Formula; Space group; System; observed; Method; Result
NaFeSn3O8; Cm, No. 8; -; -; PBE+U; "lattice parameter along the a axis 14.87 Å; b-axis length 3.198 Å; c lattice constant 10.32 Å; angle between the a and c axes of the conventional cell 132.8 degrees"
ZnTe; F-43m, No. 216; +1.5% (001) biaxial strain; unstrained ZnTe (cubic, F-43m): band gap 2.25 eV (300 K); SCAN; computed min. direct gap 1.513 eV
LiBeAs; P63/mmc; -; -; r²SCAN+D3(BJ); computed energy gap 1.72 eV
AsVSe4; P-6m2, No. 187; -; -; PBE+D3(BJ); V/N 20.9 Å³ per atom